Computed values

Calculations on the aqueous hydrolysis of the Si-O bond of the silicon cluster model SiH(SiH3)2-OH (+3 explicit H2O, pure H2O, associative) with r2SCAN-D4/SMD//B3LYP-D4 (remark: this method missed its lab check) yield a free energy of the pre-reaction complex with respect to the isolated reactants at 25 °C of 8.8 kJ mol⁻¹, a ΔG for forming the first intermediate, an adduct, from the separate reactants at 25 °C of 80.8 kJ mol⁻¹, a G_rel of intermediate 2 (adduct, 25 °C, reference: reactants at infinite separation) of 78.8 kJ mol⁻¹, a TS3 free energy vs. free reactants (Si-O bond rupture, 25 °C) of 82.2 kJ mol⁻¹ and a G(product complex) − G(separated reactants) at 25 °C of 8.9 kJ mol⁻¹. Calculations on acid hydrolysis of the Nb–N bond by aqueous H3O⁺ in the NbO(OH)2-NHNbO(OH)2 cluster model of an oxidized niobium nitride surface (3 additional explicit water molecules, 1 M etchant, hydrolysis) with ωB97M-V/C-PCM//B3LYP-D4 (remark: this method missed its lab check; includes the metal's uptake of water; the metal may hold too few waters; forms with a further bridge, which can be much lower, were left out) yield a free energy of the pre-reaction complex with respect to the isolated reactants at 25 °C of -102.3 kJ mol⁻¹, a Gibbs free energy of activation for Nb–N bond cleavage at 25 °C relative to the separated reactants of -79.7 kJ mol⁻¹ and a G(product complex) − G(separated reactants) at 25 °C of -148.1 kJ mol⁻¹. Calculations on the aqueous cleavage of the Si-Si bond of Si(OH)3-SiH2CH3 (a cluster model of carbon-doped silicon) by HF (explicit solvation by 3 further H2O, 1 mol dm⁻³ etchant, by an associative mechanism) with LC-ωPBE-D3(BJ)/SMD//B3LYP-D4 (remark: this method missed its lab check) yield a free energy of the pre-reaction complex with respect to the isolated reactants at 25 °C of 20.0 kJ mol⁻¹, a Gibbs free energy of the first transition state (Si-F bond formation) relative to the separated reactants at 25 °C of 60.2 kJ mol⁻¹, a ΔG(INT) vs. separated reactants (adduct, 25 °C) of 56.7 kJ mol⁻¹, a ΔG(TS2) vs. separated reactants (Si–Si cleavage, 3 H transfers, 25 °C) of 121.5 kJ mol⁻¹ and a G(product complex) − G(separated reactants) at 25 °C of -104.5 kJ mol⁻¹. Calculations on the aqueous oxidation of the Si-Sb bond of SiH2(OH)-SbH2 (a cluster model of antimony-doped silicon) by H2SO5 (one-step oxidation mechanism, with 3 additional explicit waters, etchant as a preformed complex at 1 M) with LC-ωPBE-D3(BJ)/SMD//B3LYP-D4 (remark: this method missed its lab check) yield a free energy of the pre-reaction complex with respect to the isolated reactants at 25 °C of 12.2 kJ mol⁻¹, a transition-state Gibbs free energy relative to separated reactants, Si-O and Sb-O formation, Si-Sb and O-O cleavage and 2 H transfers at 25 °C of 65.6 kJ mol⁻¹ and a G(product complex) − G(separated reactants) at 25 °C of -437.2 kJ mol⁻¹.